DFT results

GGA-PBEsol run on hydroxyl-terminated α-Al2O3(0001) (15.3 μ-OH/nm²), band of the rock of CH3 bonded to Al (mixed with the antisymmetric Al-O stretch of O bonded to three Al; bend of OH bonded to two Al; the highest in wavenumber of 3 such; one mode per cell) at the reacting site after the step O-SiMe3* + Al2Me6 → O-Al2Me5* + SiMe4 (earlier: SiMe3(NMe2) binds at O-H and loses NMe2 as HNMe2), slab model with a cell area of 1.4 nm² (remark: not checked against measurements; the product may have lower forms) finished: infrared intensity I_⊥ (per cell, field perpendicular to the surface plane) = 89 km/mol
r2SCAN+rVV10 run on AlN(10-10), with one NH2 on each top Al and one H on each top N, band of the antisymmetric Al-N stretch of N bonded to three Al and Hf (3 modes per cell) at the reacting site after the step N-H* + N-Hf(NH2)3* → (N)2Hf(NH2)2* + NH3 (earlier: HfCl4 binds at N-H and loses Cl as HCl, then NH3 replaces the grafted group's Cl with NH2, releasing HCl (three times)), 0.9 nm² cell (remark: not checked against measurements; the product may have lower forms) finished: infrared intensity I_⊥ (per cell, field perpendicular to the surface plane) = 150 km/mol
GGA-PBEsol run on amorphous InGaZnO4 with 6.9 OH per nm², band of the symmetric Ga-O stretch of OH bonded to Ga and W (mixed with the bend of OH bonded to Ga and W; one mode per cell) at the reacting site after the step O-WF5* + H2O → O-WF4(OH)* + HF (earlier: WF6 binds at O-H and loses F as HF), 1.2 nm² cell (remark: not checked against measurements; one small patch, and a learned potential made the glass; the product may have lower forms) finished: infrared intensity I_⊥ (per cell, field perpendicular to the surface plane) = 5.4 km/mol
r2SCAN+rVV10 run on clean Cu(111), band of the symmetric Ru-C stretch of CH bonded to two C and Ru (one mode per cell) at the reacting site after the step RuCp2 → Ru(C5H5)* + C5H5*, slab model with a cell area of 0.9 nm² (remark: not checked against measurements; the product may have lower forms) finished: infrared intensity I_⊥ (per cell, field perpendicular to the surface plane) = 2.0 km/mol
r2SCAN+rVV10 run on amorphous SiO2 with 4.1 OH per nm², band of the O-H stretch of hydrogen-bonded OH bonded to Si (the highest in wavenumber of 3 such; one mode per cell) at the reacting site after the step O-H* + SiMe3(OEt) → O-SiMe2(OEt)* + CH4, 1.5 nm² cell (remark: not checked against measurements; one small patch, and a learned potential made the glass; the product may have lower forms) finished: infrared intensity I_⊥ (per cell, field perpendicular to the surface plane) = 12 km/mol
GGA-PBEsol run on otherwise clean GaN(10-10), band of the bend of GaH bonded to three N (mixed with the antisymmetric Ga-N stretch of NH bonded to three Ga; skeletal bend at NH bonded to three Ga; one mode per cell) at the reacting site before the step H* + H* → H2(g) (at two bonded surface atoms (Ga-H and N-H)), slab model with a cell area of 1.3 nm² (remark: not checked against measurements; rough, from few k-points) finished: infrared intensity per cell, sum of the two in-plane polarizations = 8.6 km/mol
r2SCAN+rVV10 run on hydroxyl-terminated monoclinic HfO2(-111) with 2.3 terminal and 2.3 bridged OH per nm², band of the bend of OH bonded to two Hf (the 2nd highest in wavenumber of 4 such; one mode per cell) at the reacting site after the step O-H* + SiCl4 → O-SiCl3* + HCl, slab model with a cell area of 1.3 nm² (remark: not checked against measurements; the product may have lower forms) finished: infrared intensity I_⊥ (per cell, field perpendicular to the surface plane) = 0.4 km/mol
rev-vdW-DF2 run on Ge(001)-(2×1):H surface (termination intact outside the sites involved), band of the symmetric B-H stretch of BH2 bonded to two Ge (one mode per cell) at the reacting site after the step B2H6(g) → BH3* + BH3(g) (at the two atoms of one dimer (bare Ge and bare Ge)), slab model with a cell area of 2.6 nm² (remark: not checked against measurements; the product may have lower forms) finished: infrared intensity I_⊥ (per cell, field perpendicular to the surface plane) = 20 km/mol